Calculated properties

formula, space group, method, result
La7PN5, Cmcm, r2SCAN meta-GGA, "ħω_p 2.18 eV; rms electron group velocity at EF 3.59 ×10⁵ m/s; interconnect figure of merit ρλ 39.8 ×10⁻¹⁶ Ω m²; ħω_p,min 1.11 eV; plasma frequency along the direction where it is highest 2.83 eV; best-axis ρλ 24.7 ×10⁻¹⁶ Ω m²"
Al3AgY2, Cm, r2SCAN meta-GGA, "ħω_p 3.31 eV; rms electron group velocity at EF 4.47 ×10⁵ m/s; interconnect figure of merit ρλ 21.2 ×10⁻¹⁶ Ω m²; ħω_p,min 2.98 eV; plasma frequency along the direction where it is highest 3.67 eV; best-axis ρλ 17.3 ×10⁻¹⁶ Ω m²"
Mg2AgZn2, C2/c, r2SCAN meta-GGA, "ħω_p 6.55 eV; rms electron group velocity at EF 10.3 ×10⁵ m/s; interconnect figure of merit ρλ 12.8 ×10⁻¹⁶ Ω m²; ħω_p,min 6.28 eV; plasma frequency along the direction where it is highest 6.91 eV; best-axis ρλ 11.8 ×10⁻¹⁶ Ω m²"
CuTaZr, P4/nmm, r2SCAN meta-GGA, "ħω_p 5.00 eV; rms electron group velocity at EF 4.44 ×10⁵ m/s; interconnect figure of merit ρλ 9.14 ×10⁻¹⁶ Ω m²; ħω_p,min 3.49 eV; plasma frequency along the direction where it is highest 5.60 eV; best-axis ρλ 7.23 ×10⁻¹⁶ Ω m²"
Bi2Ga2Ca, R-3m, r²SCAN+rVV10, "ħω_p 1.34 eV; rms electron group velocity at EF 6.33 ×10⁵ m/s; interconnect figure of merit ρλ 177 ×10⁻¹⁶ Ω m²; ħω_p,min 1.33 eV; plasma frequency along the direction where it is highest 1.36 eV; best-axis ρλ 167 ×10⁻¹⁶ Ω m²"
Ir6NiFe2, P4_2/mnm, r2SCAN meta-GGA, "ħω_p 3.28 eV; rms electron group velocity at EF 2.64 ×10⁵ m/s; interconnect figure of merit ρλ 13.6 ×10⁻¹⁶ Ω m²; ħω_p,min 3.27 eV; plasma frequency along the direction where it is highest 3.30 eV; best-axis ρλ 13.3 ×10⁻¹⁶ Ω m²"
PdAsS, P2_13, r2SCAN meta-GGA, ħω_p 2.89 eV; rms electron group velocity at EF 3.24 ×10⁵ m/s; interconnect figure of merit ρλ 21.7 ×10⁻¹⁶ Ω m²
copper ditelluride, Pnnm, r²SCAN+rVV10, "ħω_p 4.59 eV; rms electron group velocity at EF 6.31 ×10⁵ m/s; interconnect figure of merit ρλ 15.5 ×10⁻¹⁶ Ω m²; ħω_p,min 4.17 eV; plasma frequency along the direction where it is highest 4.95 eV; best-axis ρλ 13.6 ×10⁻¹⁶ Ω m²"